Simulation summary

Within r2SCAN+rVV10, the band of the Si-O stretch of OH bonded to Hf and Si (one mode per cell) at the reacting site after the step O-HfCl3* + MeOH → O-HfCl2(OMe)* + HCl (earlier: HfCl4 binds at O-H and loses Cl as HCl) on (101)-oriented alpha-cristobalite SiO2 with 4.9 Q3 Si-OH surface sites per nm² (1.6 nm² per periodic cell) (remark: such values missed their lab check in r2SCAN+rVV10; the product may have lower forms) is found to have a harmonic wavenumber of 839 cm-1 and a harmonic wavenumber with D in place of H of 851 cm-1. The band of the bend of SiH bonded to three Si (6 modes per cell) beside the reacting site before the step SiHCl3(g) → SiCl3* + H* (at two bonded surface atoms (bare Si and bare Si)) on Si(110) covered with hydrogen except at the reacting site (1.3 nm² per periodic cell) was studied in r2SCAN+rVV10, where its harmonic wavenumber (intensity-weighted mean) equals 624 cm-1 and its harmonic wavenumber with D in place of H equals 466 cm-1. The band of the bend of NH bonded to two Hf and Mo (the lower in wavenumber of 2 such; one mode per cell) at the reacting site after the step N-H* + MoO2Cl2 → N-MoO2Cl* + HCl on aminated monoclinic HfO2(001), with 3.8 bridging NH2 and 3.8 bridging OH per nm² (1.1 nm² cell) was studied in PBEsol (remark: such values missed their lab check in r2SCAN+rVV10; the product may have lower forms), where its harmonic wavenumber equals 673 cm-1. Within PBEsol, the band of the bend of OH bonded to Ga and In (the 2nd highest in wavenumber of 3 such; one mode per cell) at the reacting site before the step O-H* + O-AlMe2* → (O)2AlMe* + CH4 (earlier: AlMe3 monomer binds at O-H and loses Me as CH4) on amorphous InGaZnO4 surface carrying 6.9 × 10¹⁴ OH/cm² (1.2 nm² per periodic cell) (remark: such values missed their lab check in r2SCAN+rVV10; one small patch, and a learned potential made the glass) is found to have a harmonic wavenumber of 795 cm-1. Within r2SCAN, B on Ga's site next to Be on Ga's site in wurtzite GaN (P63mc) (charge 0, Cs symmetry, local vibrational mode: the highest of 11, shared by the defect's Be and B) is found to have a harmonic wavenumber of 801 cm-1, a harmonic wavenumber (¹⁰B in place of ¹¹B at the defect's B) of 819 cm-1 and a harmonic wavenumber (¹⁵N in place of ¹⁴N at an N 1.69 Å from the defect's Be) of 799 cm-1. A N substitutional on O paired with a Si substitutional on Hf in ordered Hf0.5Zr0.5O2 (No. 7) (polar orthorhombic phase, Hf and Zr in alternate (001) planes, charge -1, at a 4-fold site of O, C1 symmetry, local vibrational mode: the highest of 3, mainly a stretch of Si-N) was studied in HSE06 at r2SCAN's lattice (remark: its lab check passed, but had no case like this), where its harmonic wavenumber equals 1007 cm-1. Within HSE06 at r2SCAN's lattice, an As substitutional on Ge paired with an interstitial H atom in rutile GeO2 (charge 0, C1 symmetry, local vibrational mode: the 2nd highest of 2, a bend or wag of H across its bond to O) is found to have a harmonic wavenumber of 1314 cm-1. Within HSE06 at r2SCAN's lattice, a N substitutional on O paired with an Y vacancy defect in C-type Y2O3 (charge +1, C1 symmetry, local vibrational mode: the 3rd highest of 3 found about its light atoms) (remark: its lab check passed, but had no case like this; the defect has a further local mode, which wasn't calculated; may lie within the host's longitudinal optical band) is found to have a harmonic wavenumber of 665 cm-1. Within r2SCAN+rVV10, a loss peak (mostly the symmetric N-H stretch of weakly hydrogen-bonded NH2 bonded to Si) in the infrared difference spectrum (after less before, reacting groups only, field normal to the surface, 20 cm-1 line width) of the step N-H* + SiMe3(NMe2) → N-SiMe3* + HNMe2 on amorphous Si3N4 with 4.3 NH2/nm² and 4.3 NH/nm² (1.2 nm² per periodic cell) (remark: such values missed their lab check in r2SCAN+rVV10; one small patch, and a learned potential made the glass; the product may have lower forms) is found to have a harmonic wavenumber of 3442 cm-1. Within HSE06 at r2SCAN's lattice, B on Al's site next to Y on Al's site in wurtzite AlN (P63mc) (charge 0, Cs symmetry, local vibrational mode: the highest of 3, mainly a stretch of N-B) is found to have a harmonic wavenumber of 1083 cm-1. Within rev-vdW-DF2, the band of the umbrella of CH3 bonded to three Mo (mixed with the antisymmetric deformation of CH3 bonded to three Mo; one mode per cell) at the reacting site after the step NMe2* → NMe* + CH3* (earlier: NMe2 is adsorbed alone) on bare Mo(110) (1.1 nm² cell) (remark: such values missed their lab check in r2SCAN+rVV10; the product may have lower forms) is found to have a harmonic wavenumber of 1218 cm-1. Within PBEsol, the band of the Ge-B stretch of BH2 bonded to two Ge (mixed with the skeletal bend at GeH bonded to B and two Ge; the higher in wavenumber of 2 such; one mode per cell) at the reacting site after the step BH3(g) → BH2* + H* (at the two atoms of one dimer (bare Ge and bare Ge)) on bare germanium (001) surface with a 2×1 reconstruction (2.6 nm² per periodic cell) (remark: other bonds also changed, which the equation doesn't show; the product may have lower forms) is found to have a harmonic wavenumber of 571 cm-1.